Crystal  Symmetry  System  Method  Remark  Result  expt.
NiAs-type manganese monoselenide  -  -  r²SCAN  -  theoretical density 5.63 g/cm^3; decomposition energy (negative if stable) 14 meV atom⁻¹; E_coh 3.80 eV per atom  MnSe (Fm-3m): density 5.45 g/cm³; MnSe (α, Fm-3m): cohesive energy 697.9 kJ/mol (0 K, mass spectrometry)
NaLiBaGaAlO₂N₂  P2/m, #10  temperature: 300  Boltzmann equation in the hybrid HSE06  -  average lattice thermal conductivity at room temperature from the Boltzmann transport equation (HSE06) 6.15 W/mK; smallest principal value of the lattice thermal conductivity tensor at room temperature (HSE06) 3.80 W/mK; maximum-to-minimum directional phonon thermal conductivity ratio at room temperature from HSE06 2.8; HSE06 average phonon linewidth-to-frequency ratio at room temperature 1.3 %; HSE06 BTE fraction of phonon thermal conductivity arising from intermode tunneling at room temperature 4.00 %  -
Ca₁₂Al₈Sb₁₅As  Pm, #6  (010) slab  r²SCAN  -  surface formation energy 0.64 J/m^2  -
Sr₂HfTa₃O₇  I4mm, #107  -  r²SCAN  -  mean atomic volume 14.0 Å^3/atom  -
VW  Cmmm, #65  -  GGA-PBEsol  -  mean atomic volume 14.2 Å^3/atom  -
Cs2NaNiPd2RhTe6  C2/m  -  r2SCAN+rVV10  -  E_f -0.68 eV per atom  -
CaSiTeO6  P312  temperature: 300  r²SCAN  -  largest eigenvalue of κ_lat (r2SCAN, phonon BTE, T = 300 K) 17.17 W/mK; lattice contribution to the thermal conductivity at room temperature (directional average, single isotope per element, r2SCAN + BTE) 13.78 W/mK; four-phonon (4ph) share of scattering among the phonons responsible for heat transport at room temperature from the Peierls–Boltzmann equation in r2SCAN 2.8 %; phonon mean free path at 50% cumulative lattice thermal conductivity at room temperature (BTE, r2SCAN) 46.2 nm; r2SCAN phonon thermal conductivity in the a direction at room temperature from Boltzmann transport theory 17.17 W/mK; lattice contribution to the thermal conductivity along b at room temperature (Boltzmann transport, r2SCAN meta-GGA) 17.17 W/mK  -
CsCl-type rhodium aluminide  -  (211) slab  GGA-PBEsol  -  surface formation energy 2.36 J/m^2  -
Sr₃Sc₂Si₃O₁₂  Ia3̄d, #230  -  r2SCAN0  without LO-TO splitting  highest phonon wavenumber at q = 0 (without LO–TO splitting) 997 1/cm  -
ZnTaO₃  P1̄, #2  -  r²SCAN  -  shear modulus G 48 GPa; modulus of elasticity in tension 132 GPa  -
PrHf₂F₁₁  Ibam, #72  -  r²SCAN  -  total (electronic + ionic) dielectric constant 7.3  -
V₂Mo  P3̄m1, #164  spin-orbit: if heavy  r2SCAN with the coupling to phonons  -  Sommerfeld constant from r2SCAN with any spin-orbit coupling correction included 11.86 mJ/(mol K²)  -